Calculated properties

With r²SCAN, we obtain for an O atom (bonded to 2 In and 1 Ga; 3.25 Å from the defect) at an O vacancy holding one H (charge +1; as H on metal; the missing O was bonded to 3 In and 1 Zn; nearest metals Zn at 1.9 Å, In at 2.1 Å, In at 2.5 Å, In at 2.6 Å and Zn at 3.5 Å) in amorphous In-Ga-Zn oxide (In:Ga:Zn = 2:1:1) (remark: such values missed their lab check; a learned potential made the glass) a ¹⁷O quadrupolar coupling constant C_Q of 4.32 MHz and a ηQ of 0.51.